Computed values

According to HSE06@PBE, the CsRbPtCl6 (1 1 0) surface in F-43m, No. 216 (14.7 Å thick film) has a calculated band-gap energy of 3.3 eV.
According to PBEsol, the rh-indium oxide (0001) surface (7.3 Å thick film) has a VBM depth below vacuum of 6.7 eV. Measurements on In2O3 (Ia-3) find an ionisation energy of 8.15 eV.
At the PBEsol level, the neutral point defect V(Mo) (site 1 of 2) in RuMo3Si8 in Cmmm, No. 65 (supercell of 24 atoms) shows a density of states N(E) averaged over approximately EF ± 0.4 eV of 0.366 states/eV per atom.
According to r2SCAN, Zr4CN3 in Pm-3m, No. 221 has a formation enthalpy of -1.8 eV per atom.
According to LDA, H2CdO2 in P-3m1, No. 164 has a calculated direct gap Eg,dir of 2.074 eV.
According to LDA, RuAg2 in Fm-3m has a magnetic moment per atom of 0.6 μ_B/atom.
According to r2SCAN, L12 NiPd3 (remark: doubtful) has a mixing enthalpy (reference states: Ni and Pd, both in space group Fm-3m) of 18.24 meV/atom.
According to PBEsol, the point defect Sn(In) (site 1 of 2) in cadmium indium selenide (CdIn2Se4) in Aem2, No. 39 (25% Sn doping) has a cell length a of 8.265 Å, a b-axis length of 8.716 Å, a cell parameter along the c axis of 11.15 Å, a ⟨dNN⟩ (dopant site, 4-fold coordination) of 2.696 Å and a ΔV/V (per-atom volumes) of 1.681 %.
According to RPBE, the neutral point defect V(Al) in MgAl2S2Se2 in I41md, No. 109 (pure-element reservoirs, 28-atom supercell) (remark: doubtful: it includes the strain energy of another functional's geometry) has a ΔEf of 5.0 eV.
At the HSE06 level, the neutral point defect V(Se) (6-fold site) in a sheet of ordered Sc2Se1.5Te1.5 (supercell of 20 atoms) shows a calculated E_LUMO − E_HOMO of 0.739 eV.
According to LAK, a two-dimensional (2D) nanosheet of PtSeS (remark: doubtful: the cell and its end members may not have kept one structure) has a mixing energy relative to isostructural PtS2 and PtSe2 sheets of 4.572 meV/atom.
At the r2SCAN level, the (010) surface of In2GaSb3 in Imm2 (6.8 Å film) shows a calculated band-gap energy of 0.2 eV.
According to r2SCAN, ordered Mg0.25Zn0.75O in R3m, No. 160 has a formation enthalpy of -1.9 eV per atom.
According to r2SCAN+SOC, the (100) surface of Ga3PBi2 in Imm2 (6.4 Å film) (remark: doubtful: it includes the strain energy of another functional's geometry) has a surface energy per unit area of 0.5 J m-2.
According to r2SCAN, SnSi2CGe2 in Cm, No. 8 has a formation enthalpy of 0.3 eV per atom.
At the PBEsol level, the point defect O(N) in YInN2 in R-3m, No. 166 (1-in-14 replacement) shows a cell length a of 3.406 Å, a cell parameter along the c axis of 16.10 Å, a ⟨dNN⟩ (dopant site, 6-fold coordination) of 2.438 Å and a ΔV/V (per-atom volumes) of 0.829 %.